DFT results

According to rev-vdW-DF2, the band of the rock of CH3 bonded to C (mixed with the Hf-N stretch of N bonded to two C and Hf; the 4th highest in wavenumber of 4 such; one mode per cell) at the reacting site after the step O-H* + Hf(NEtMe)4 → O-Hf(NEtMe)3* + HNEtMe on a-SiO₂ terminated by OH at an areal density of 4.1 nm⁻² (computational cell 1.5 nm² in area) (remark: not checked against measurements; one small patch, and a learned potential made the glass; the product may have lower forms) has an infrared intensity (per cell, field normal to the surface) of 0.0 km/mol.